DFT results

Crystal; Space group; System; Method; N(E) within ~0.2 eV of EF [states/eV per atom]
Mg6Rh2Pd(0001); P-3m1; 16.9 Å film; r²SCAN; 0.300
TaSiTe; P4/nmm; nanosheet, 3 layers; LDA; 0.432